Computed values

Crystal  Space group  System  Theory  Remark  Result
Al(111) with no preadsorbed species  -  band of the Mo-F stretch of F bonded to Al and Mo (the 2nd highest in wavenumber of 3 such; one mode per cell) at the reacting site after the step MoF6 → MoF5* + F*, 1.1 nm² surface cell  GGA-PBEsol  the product may have lower forms  mean length of the stretching bonds 2.102 Å
amorphous Ga-Zn oxide (Ga:Zn = 2:1)  -  O atom (bonded to 2 Ga and 1 Zn at 1.85 to 1.95 Å), defect-free, quenched sample 4  r²SCAN  such values missed their lab check; a learned potential made the glass  quadrupole coupling C_Q of ¹⁷O 5.86 MHz; field-gradient asymmetry η 0.54
interstitial oxygen in low-density amorphous InGaZnO4 (4.75 g/cm³)  -  site-averaged  r²SCAN  a learned potential made the glass; not checked against measurements, and a related check on crystals missed; the RPA puts such levels lower in energy  transition level below conduction band (0/-2) 1.01 eV
RhF6 adsorbed on Si-terminated MnP-type RhSi(011) (axes b < a < c) precovered with 12.6 Si per nm²  -  1.58 nm² cell  r²SCAN+rVV10//rev-vdW-DF2  the same calculation in rev-vdW-DF2 missed its lab check on clean surfaces; the surface itself rearranges; the layer rearranges into a higher form than its reference, and a lower one may exist; an adsorbed state may be short-lived; it may split as it lands; the search may have missed a lower arrangement of the layer  adsorption energy (negative if bound) -8.54 eV
amorphous-phase In2O3  -  O atom (bonded to 4 In; 3.31 Å from the defect) at an O vacancy (charge 0; the missing O was bonded to 4 In; nearest metals In at 1.7 Å, In at 2.0 Å, In at 2.3 Å, In at 2.7 Å and In at 3.4 Å)  LAK on r²SCAN geometries  such values missed their lab check; a learned potential made the glass  quadrupole coupling C_Q of ¹⁷O 2.23 MHz
amorphous In-Ga-Zn-O (In:Ga:Zn = 5:1:6)  -  Zn atom (neighbours O at 1.98, 1.99 and 2.04 Å; H at 1.72 Å; nearest metal Zn at 2.95 Å; 1.72 Å from the defect) at an O vacancy holding one H (charge 0; as H on metal; the missing O was bonded to 1 In, 1 Ga and 2 Zn; nearest metals Ga at 1.6 Å, In at 2.0 Å, Zn at 2.6 Å, Zn at 2.7 Å and Zn at 2.7 Å)  r²SCAN  a learned potential made the glass; it may ionize in a larger cell; this form is never the stable one in HSE06  net s spin on the atom (in its PAW sphere) 0.007 electrons; net p spin on the atom (in its PAW sphere) 0.010 electrons; net d spin on the atom (in its PAW sphere) 0.005 electrons
Cl_O defect in a-In-Ga-Zn-O with a cation ratio of In:Ga:Zn = 1:3:6  -  site-averaged  DD-PBE0 + transition-state theory with r²SCAN prefactors  a learned potential made the glass; not checked against measurements; a lower hop is often missed; one hop doesn't show how mobile it is  log10 of the lowest-barrier hop's rate per second (charge +1, Cl moves to another place, at 100 °C) -3.8; log10 of the lowest-barrier hop's rate per second (charge +1, Cl moves to another place, at 250 °C) 1.1; log10 of the lowest-barrier hop's rate per second (charge +1, Cl moves to another place, at 400 °C) 3.8
gas-phase proton-transfer reaction Ta(CH3O)2F3 + CH3OH → Ta(CH3O)3F2 + HF  -  -  collision-limit rate theory on ωB97M-V//ωB97X-D3(BJ)  this method missed its lab check on rates; no saddle was found, and the real rate may be far lower  log10 of an upper bound on the rate constant in cm³ molecule⁻¹ s⁻¹ (100 °C, high-pressure limit) -14.4; log10 of an upper bound on the rate constant in cm³ molecule⁻¹ s⁻¹ (200 °C, high-pressure limit) -13.6; log10 of an upper bound on the rate constant in cm³ molecule⁻¹ s⁻¹ (300 °C, high-pressure limit) -13.0; log10 of an upper bound on the rate constant in cm³ molecule⁻¹ s⁻¹ (400 °C, high-pressure limit) -12.6
A-type La2O3  -  La-site Si adjacent to La-site Ge, charge +1, spin 1/2, about C1 symmetry, nucleus: O with 1 Ge at 1.80 Å and 3 La at 2.51 to 2.72 Å, 1.8 Å from the atom with the most spin, mean of 2 alike  PBEsol on HSE06 geometries  this charge is never the stable one  isotropic ¹⁷O hyperfine coupling a -37.4 MHz; axial ¹⁷O hyperfine coupling b (A∥ = a + 2b) -15.8 MHz; quadrupole coupling eQVzz/h of ¹⁷O -4.80 MHz; net spin on the atom (in its Voronoi cell) 0.099 electrons
rutile TiO2  P42/mnm  Ru on Ti's site, charge +1, spin 3/2, about D2h symmetry, nucleus: O with 3 Ti at 1.94 to 1.99 Å, 4.57 Å from the atom with the most spin, mean of 8 alike  r²SCAN on HSE06 geometries  -  net spin on the atom (in its Voronoi cell) 0.004 electrons
the aqueous cleavage of the Si-H bond of SiH(GeH3)2-H (a cluster model of SiGe) by water (helped by H3PO4)  -  3 further explicit waters, etchant at 1 mol/L, direct path with no adduct  r²SCAN-D4/SMD//B3LYP-D4  this method missed its lab check; the change with temperature is unreliable  log10 of the Eyring rate per bond in s⁻¹ (80 °C, 1 mol/L of etchant) -6.5; log10 of the Eyring rate per bond in s⁻¹ (160 °C, 1 mol/L of etchant) -4.8
dissociative step H2* → 2 H* on the Rh(111) slab precovered to 2.5 Me-amd nm⁻²  -  1.57 nm² cell, Me-amd: N,N'-dimethylacetamidinate  harmonic transition-state theory on optB88-vdW//rev-vdW-DF2  the same calculation in rev-vdW-DF2 missed its lab check on clean surfaces' barriers  log10 of the backward rate constant in s⁻¹ (300 °C, per site at unit coverages) 8.1; log10 of the reaction probability per collision from the gas (300 °C, if the layer doesn't block it) -0.1
(100)-oriented silicon (2×1 surface, 1 NH2 + 1 H on each dimer, all NH2 on one side of the dimer row)  -  etch step (*Si)2(*SiH)Si(NH2) + HF(g) + HF(g) → (*Si)(*SiH)SiF(NH2) + *SiH + HF(g) (HF breaking the Si-Si back bond, with a second HF as the proton's relay), cell area 1.18 nm²  transition-state theory on r²SCAN+rVV10  this method missed its lab check on barriers; a higher saddle may lie on the way; a lower path may exist; the relay never takes the proton  log10 of the rate constant of crossing the barrier in s⁻¹ (from the adsorbed state, 25 °C) -19.8; log10 of the rate constant of crossing the barrier in s⁻¹ (from the adsorbed state, 250 °C) -5.3; log10 of the rate constant of crossing the barrier in s⁻¹ (from the adsorbed state, 600 °C) 2.6
ordered Hf0.5Zr0.5O2  Pc  Hf-site Sc adjacent to O-site C, polar orthorhombic phase, Hf and Zr in alternate (001) planes, charge +1, at a 3-fold site of O, C1 symmetry, local vibrational mode: the only one, mainly a stretch of O-C  RPBE at r²SCAN's lattice  its lab check passed, but had no case like this; the structure may be metastable in r2SCAN; the ground state's spin is unsure  harmonic wavenumber (96-site cell, one k-point) 970 cm-1
reaction Ru(cod)(CO)3* → Ru(cod)(CO)2* + CO* on Ru(0001) precovered with 1.3 cod per nm²  -  1.59 nm² cell, cod: 1,5-cyclooctadiene  harmonic transition-state theory on optB88-vdW//rev-vdW-DF2  the same calculation in rev-vdW-DF2 missed its lab check on clean surfaces' barriers; no saddle, as the path falls straight to the products; may be too fast, as any rise to the separated fragments isn't counted  log10 of the reaction probability per collision from the gas (300 °C, if the layer doesn't block it) 0.0
IrO2  P4_2/mnm  Ir-site Li, chemical potentials bounded by the elemental phases or spontaneous vacancy formation, competing compounds not considered  RPBE on r²SCAN geometries  not checked against measurements  solution energy (Ir-rich, Li from bulk Li) -2.03 eV; solution energy (O-rich, Li from bulk Li) -3.86 eV
Sr/Hf co-substituted GaN in the layered hexagonal phase, kept flat, with cation-site fractions of 8.33% and 8.33%, respectively  -  σ = 0, single SQS configuration, Ga40Sr4Hf4N48  GGA-PBEsol  not checked against measurements  lattice constant a 3.425 Å; lattice constant c 4.727 Å
hydroxylated monoclinic ZrO2(-111) surface (4.5 bridging OH/nm²)  -  N atom (bonded to H, C and Si, and to Zr of the surface) of intact adsorbed SiH2(NHtBu)2, surface coverage 0.75 nm⁻²  r²SCAN ΔSCF on r²SCAN+rVV10 geometries  its lab check passed, but had no case like this; a bond of the surface opens  core-level N 1s binding energy (from the vacuum level of the adsorbate-free surface, calibrated to one measured line) 402.99 eV
reaction of [CrO2(OH)2] with C4H6O6 in water to give [CrO2(C4H5O6)(OH)] and H2O  -  ligand, in any protonation state: L-tartrate  DLPNO-CCSD(T)/CBS//B3LYP-D4 plus ωB97M-V/SMD solvation with no outer waters  not checked against measurements, and ωB97M-V/SMD's mean absolute error on binding constants is 9.3 log units; a large T1 diagnostic  log10 of the equilibrium constant at 25 °C -0.6
ZB InP  -  In-site Si adjacent to a P-on-In antisite, charge +2, spin 1/2, about Cs symmetry, nucleus: P with 1 Si at 2.29 Å and 3 In at 2.62 Å, 3.78 Å from the atom with the most spin  HSE06  -  net spin on the atom (in its Voronoi cell) 0.034 electrons; net s spin on the atom (in its PAW sphere) 0.003 electrons; net p spin on the atom (in its PAW sphere) 0.014 electrons; net d spin on the atom (in its PAW sphere) 0.002 electrons
amorphous In-Ga-Zn-O (In:Ga:Zn = 2:3:1)  -  O atom (bonded to 1 In and 3 Ga; 3.02 Å from the defect) at an O vacancy with one H 6.0 Å away (charge -1; as H on metal; the missing O was bonded to 1 In and 2 Ga; the metals nearest to the vacant site are In at 2.0 Å, Zn at 2.3 Å, Ga at 2.5 Å, Ga at 3.0 Å and In at 3.1 Å)  r²SCAN  such values missed their lab check; a learned potential made the glass; it may ionize in a larger cell; metals trap two of the electrons, and in HSE06 such forms are almost never as stable as charge +1  quadrupole coupling C_Q of ¹⁷O -2.88 MHz; field-gradient asymmetry η 0.50
zinc-blende BN  -  B-site Fe, spin magnetic moments of 5 and 4 μB in charge states 0 and -1, respectively  HSE06  such values missed their lab check  emission width at 0 K (electron capture at charge 0) 0.55 eV; emission width at 0 K (hole capture at charge -1) 0.55 eV
amorphous ternary oxide containing indium and gallium in a mole ratio of 1 to 2  -  H atom (neighbours Ga at 1.56 Å (which has 4 O); nearest O at 2.42 and 2.55 Å) at interstitial H (charge -1; as H on metal; nearest metals Ga at 1.6 Å, In at 2.5 Å, Ga at 2.7 Å, Ga at 2.8 Å and In at 3.5 Å)  r²SCAN  such values missed their lab check, which had only other elements; a learned potential made the glass; usually not the lowest form at this charge; includes a lasting rearrangement of the glass  quadrupole coupling C_Q of ²H 0.082 MHz; field-gradient asymmetry η 0.07
Co(CH2CHCH2)(CO)3/Si-terminated CoSi2(111) with an Co precoverage of 6.1 nm⁻²  -  supercell area of 1.49 nm²  RPBE//rev-vdW-DF2  the same calculation in rev-vdW-DF2 missed its lab check on clean surfaces; a bond is so stretched that an adsorbate may be little more than its pieces; it binds differently on the clean surface  change in adsorption energy from the clean surface (positive if weaker) -1.34 eV
amorphous ternary oxide containing indium and gallium in a mole ratio of 3 to 1  -  O atom (neighbours In at 2.08 Å (which has 5 O), In at 2.12 Å (5 O), In at 2.12 Å (5 O); 2.68 Å from the defect) at an O vacancy (charge +2; the missing O was bonded to 3 In; nearest metals In at 2.4 Å, In at 2.6 Å, In at 2.8 Å, In at 2.8 Å and Ga at 2.9 Å)  HSE06 ΔSCF on r²SCAN geometries  not checked against measurements; a learned potential made the glass; without the cell's charged background, about 0.2 eV higher per unit of positive charge  core-level O 1s binding-energy shift (relative to its element's mean in the defect-free film) 0.11 eV
adsorbed CH3NC(CH2)N → adsorbed CH3NC(CH)N + adsorbed H on θ-CuAl2(101) with Al/Cu termination  -  -  RPBE//rev-vdW-DF2  not checked against measurements  reaction energy (each species adsorbed separately) -0.12 eV
amorphous In-Ga-Zn-O (In:Ga:Zn = 1:2:1)  -  O atom (bonded to 3 Ga; 2.83 Å from the defect) at an O vacancy holding one H (charge -1; as H on metal; the missing O was bonded to 1 In and 2 Ga; nearest metals Ga at 1.7 Å, Ga at 2.1 Å, Ga at 2.5 Å, In at 3.2 Å and In at 3.4 Å)  r²SCAN  not checked against measurements; a learned potential made the glass; metals trap two of the electrons, and in HSE06 such forms are almost never as stable as charge +1; includes a lasting rearrangement of the glass; without the cell's charged background, about 0.2 eV higher per unit of positive charge; with the core hole its sign may differ  initial-state O 1s binding-energy shift (relative to its element's mean in the defect-free film) 0.40 eV; initial-state O 1s binding-energy shift (relative to the same atom without the defect) 0.34 eV
Si vacancy near the Si3N4/Si(001) interface  -  d = 1.2 Å into Si from interface 1, site coordinated by 2 N and 2 Si atoms  HSE06  one site in one model; the defect moves or rebonds away from this site; includes a wider rearrangement of the stack; its rebonding leaves an atom further out short of a bond; this method missed its lab check  vertical level above valence band of Si (charge 0 to -1) 1.39 eV; relaxation energy after the vertical transition (charge 0 to -1) 0.39 eV; vertical level above valence band of Si (charge -1 to 0) 0.38 eV; relaxation energy after the vertical transition (charge -1 to 0) 0.62 eV; mass-weighted displacement ΔQ between the charge states (0/-1) 2.8 amu^½ Å
α-Al2O3  R-3c  Ca on Al's site next to interstitial H, charge +1, spin 1/2, about C1 symmetry, nucleus: Al with 6 O at 1.85 to 1.98 Å, 1.87 Å from the atom with the most spin  HSE06  the isotropic part lacks core polarization  isotropic ²⁷Al hyperfine coupling a -12.8 MHz; axial ²⁷Al hyperfine coupling b (A∥ = a + 2b) 0.79 MHz
CH2 on CO-precovered Mo(110) (12.5 CO/nm²)  -  supercell area of 1.12 nm²  RPBE//rev-vdW-DF2  the same calculation in rev-vdW-DF2 missed its lab check on clean surfaces  formation energy (against CH4(g) and H2(g)) 2.09 eV; change in adsorption energy from the clean surface (positive if weaker) 1.38 eV
the reaction PtCl2(CO)2* → PtCl2(CO)* + CO* on Si-terminated PtSi(011) (axes b < a < c) precovered with 2.5 H per nm²  -  1.58 nm² cell  rev-vdW-DF2  a lower path, on which other bonds change too, may exist  Pt-C distance in the transition state (breaking bond) 2.81 Å; magnitude of the transition state's imaginary frequency (rigid slab) 50 cm-1; net Bader charge on the adsorbate in the transition state -1.49 e; zero-point correction to the forward barrier -0.04 eV
gaseous Li(O2CH)  -  name: (formato)lithium  binary-encounter-Bethe (BEB) theory on G0W0 levels//ωB97X-D3(BJ)  this method missed its lab check  peak total electron-impact ionization cross section 7.04 Å²